Computed values

## trigonal PbMgSnS₃ in P3m1, trigonal
DFT (PBEsol) results
ρ: 5.517 g/cm3
average distance from each atom to its closest neighbor: 2.770 Å
a: 3.965 Å
c-axis lattice parameter: 9.868 Å
average Mg-site bond length (6 nearest neighbors): 2.671 Å

## trigonal BaLaZn₂Ge₂ in P-3m1, trigonal
DFT (r2SCAN) results
ρ: 6.046 g/cm3
average distance from each atom to its closest neighbor: 2.802 Å
a: 4.332 Å
c-axis lattice parameter: 9.335 Å
average Ge-site bond length (3 nearest neighbors): 2.502 Å